Computed values

r²SCAN+SOC gives a bismuth substitutional on silicon in ditantalum silicide in I4/mcm (1 in every 8 substituted) a substitutional energy of 5.2 eV.
PBEsol predicts that MgLaCuGa₂ in I4̄m2 has a DOS near EF (about ±0.2 eV) of 0.480 states/eV per atom, a Hill-averaged shear modulus GH of 42.29 GPa, a polycrystalline Young's modulus (Hill) of 106.5 GPa, an elastic stiffness coefficient c11 of 125.3 GPa, an elastic stiffness coefficient c12 of 44.61 GPa and an elastic stiffness coefficient c13 of 54.99 GPa.
HSE06 gives a vanadium substitutional on silicon (site 1 of 2) in beta-B₃Si (1 in every 8 substituted) an a of 8.348 Å, a b-axis length of 12.63 Å, a lattice constant c of 6.203 Å, a mean dopant–neighbour distance over the 2 closest atoms of 2.058 Å and a relative change in volume per atom of 0.998 %.
r²SCAN+rVV10 gives a neutral vacancy on the arsenic sublattice (site 2 of 5) in InGaAl₃As₅ in Cm (30-atom host supercell) (remark: doubtful) a total spin magnetic moment of the cell of 0.333 Bohr magnetons and a highest spin magnetic moment among all atomic sites of 0.043 Bohr magnetons.
PBEsol gives the (110) facet of Sc₅PtAu₄ in P4/mmm (9.4 Å slab) a work function φ of 3.7 eV.
PET-OMat-S (machine-learned potential) predicts that In₂GaP₂Sb in Imm2 has a B0 of 53 GPa.
rev-vdW-DF2 gives a nanosheet of HgHI in P1 (1-layer-thick film) an IP of 6.3 eV.
r2SCAN gives the (001) facet of marcasite-type nickel diselenide in Pnnm (3.6 Å slab) a calculated energy band gap of 0.0 eV.
LDA predicts that a magnesium substitutional on zinc in CaPtZnAl₂ in I4mm (1 in every 9 substituted) has a DOS near EF (about ±0.4 eV) of 0.492 states/eV per atom.
vdW-DF gives Zn substituting for Al (site 1 of 4) in NiCu3Al2 in P3m1 (8.33% Zn) (remark: doubtful: the cells may be in different spin or electronic states, so their differences needn't come from the stated change) a DOS near EF (about ±0.4 eV) of 0.502 states/eV per atom and a total spin magnetic moment of the cell of 0.510 Bohr magnetons.
PET-OMat-S (machine-learned potential) predicts that the (110) facet of Ca₂AuGa in P4/mmm (7.6 Å slab) has a surface energy γ of 0.6 J m-2.
r2SCAN gives a neutral H interstitial in Hf3ZrRu4 in Pmmm (32-atom cell) a DOS near EF (about ±0.4 eV) of 0.324 states/eV per atom.
RS-DDH predicts that a silicon substitutional on selenium (6-fold site) in Sb₂Se₂Te in R3m (1 in every 14 substituted) has a calculated occupied-unoccupied gap of 0.000 eV.
HSE06 gives BaIn2Te4 in Cccm a calculated maximum gap around the Fermi energy of 1.722 eV and a calculated occupied-unoccupied gap of 1.722 eV.
r2SCAN predicts that the (001) facet of RbAu₂PSe₄ in I222 (13.1 Å slab) has a surface energy γ of 0.1 J m-2.
r2SCAN gives a neutral vacancy on the phosphorus sublattice (site 3 of 7) in In₄Ga₂AlP₇ in R3m (42-atom simulation cell, with respect to the elemental phases) (remark: doubtful) a defect formation energy of 2.7 eV.
BEEF-vdW predicts that an aluminum substitutional on indium in β-W-type Nb₃In (1 in every 8 substituted) (remark: doubtful: it includes the strain energy of another functional's geometry) has a substitutional energy of -1.0 eV.
mBEEF gives the (112̄0) facet of TaNbN in P3̄m1 (9.3 Å slab) a calculated energy band gap of 0.0 eV.
OFR2 gives Ni₄CuAuAl₁₀ in C2 (remark: doubtful: it includes the strain energy of another functional's geometry) a mixing enthalpy with respect to P2 Ni₂CuAl₅ and P2 Ni₂AuAl₅ of -1.230 meV per atom.
SevenNet-0 (machine-learned potential) gives Cu₃AgNb₄O₁₂ in P1 a ΔHf of -1.8 eV/atom.
r²SCAN+rVV10 predicts that a neutral vacancy on the gallium sublattice in In₂Ga₂PAs₃ in Fmm2 (32-atom simulation cell, with respect to the elemental phases) (remark: doubtful: it includes the strain energy of another functional's geometry) has a defect formation energy of 3.8 eV.
LDA gives an iron substitutional on cobalt in full-Heusler MnCo₂Al (1 in every 16 substituted) (remark: doubtful: it includes the strain energy of another functional's geometry) a substitutional energy of 0.3 eV.
HSE06 predicts that a neutral C vacancy (site 3 of 3) in Nb2Ti3C5 in R-3m (40-atom cell, from the pure elements) (remark: doubtful: it includes the strain energy of another functional's geometry) has a defect formation energy of 0.8 eV.
vdW-DF-cx predicts that HfZrCS in P6̄m2 has a DOS near EF (about ±0.4 eV) of 0.217 states/eV per atom.
EAM (force field) gives the (112̄0) facet of CuAl₃ in R3̄m (4.2 Å slab) a surface energy γ of 1.2 J m-2.
r2SCAN predicts that Mg substituting for In in LiCd2InTe4 in I-42m (1 in 4) has an a of 6.526 Å, a lattice constant c of 12.83 Å, a mean dopant–neighbour distance over the 4 closest atoms of 2.786 Å and a relative change in volume per atom of -0.656 %.
LDA predicts that Co substituting for Ni in Mg5Ni in P-62m (1 in 6) (remark: doubtful) has a total spin magnetic moment of the cell of 0.548 Bohr magnetons.
PBEsol predicts that the (110) facet of anatase-type TaNO (9.7 Å slab) has a surface energy γ of 1.8 J m-2.
HSE06 gives V2SnO6 in Cm a volume per atom of 11 Å3/atom.
HSEsol predicts that the (10-10) surface of BaO in P63/mmc (7.8 Å film) has an IP of 3.6 eV. Experiment gives BaO (Fm-3m) an ionisation energy of 5 eV (photoemission threshold).
PBEsol predicts that a slab model of the (110) surface of YZr₂Ga (around 8 Å in thickness, indices relative to the ordered structure's axes) has an a of 4.151 Å, a b-axis length of 10.47 Å, a nearest-neighbor distance averaged over all atoms of 2.823 Å and a thickness d from the bottommost to the topmost atom of 7.594 Å.
r2SCAN gives Mn₈CoNi₃Al₄ in P4̄3m a net magnetization of 1.9 μB per atom.